| compound | symmetry | functional | remark | result |
|---|---|---|---|---|
| La3 S6 Y1 | R-3, #148 | r2SCAN+rVV10 | - | stiffness matrix element C11 96.0 GPa; stiffness matrix element C12 45.7 GPa; stiffness matrix element C13 54.7 GPa; stiffness matrix element C33 73.1 GPa; stiffness matrix element C44 18.3 GPa; stiffness matrix element C14 -1.7 GPa |
| Np3 S8 Th5 | R-3m, #166 | r²SCAN | - | ΔH_f -2.05 eV per atom |
| belovite-type NaSr3Gd(PO4)3F | - | HSE | - | calculated E_gap 7.26 eV |
| In1 Sn2 Y1 | P4/mmm, #123 | r²SCAN | - | colour parameter L* 88; CIELAB a* 1; yellowness (b*) 2; colour coordinate C* (CIELAB) 3 |
| Nb1 W4 | C2/m, #12 | r²SCAN | metallic, and in good metals electrons carry most of the heat | Pugh's ductility index (B/G) 2.16; longitudinal sound velocity 5.25 km/s; shear wave velocity 2.81 km/s; mean sound speed 3.14 km/s; Θ_D 369 K; glass limit of κ_lat 0.94 W/(m K) |
| Fe1 Ir1 P1 | F-43m, #216 | r²SCAN | - | Fe 3d projected DOS at the Fermi level (states/eV per Fe atom) 0.97; Ir 5d projected DOS at the Fermi level (states/eV per Ir atom) 0.43; P 3p projected DOS at the Fermi level (states/eV per P atom) 0.14 |
| CaNi2Zn9 | I41/amd | r²SCAN | - | mean Ca Bader volume 14.1 Å^3; mean Ni Bader volume 14.2 Å^3; mean Zn Bader volume 14.9 Å^3 |
| Bi1 La1 Rh4 | F-43m, #216 | r²SCAN | - | calculated SOC-corrected band gap 0.00 eV |
| Y2ScHfP4 | P2/m | r²SCAN | - | absolute value of eQV_zz/h at the hafnium nucleus 219 MHz; highest ν_NQR(Hf) 43.6 MHz |
| Ir1 La1 Zr1 | P4/nmm, #129 | r²SCAN | - | mean Bader charge on lanthanum atoms 1.16 e; mean Bader charge on zirconium atoms 1.42 e; mean Bader charge on iridium atoms -2.59 e |
| Mg1 Mn1 O2 | Pmmn, #59 | HSE | - | max abs(m) in Mn atomic spheres 4.21 μ_B |
| Cs1 Ge1 Se3 Y1 | P21/m, #11 | r2SCAN with spin–orbit coupling | - | bandgap (r2SCAN, SOC included) 1.20 eV |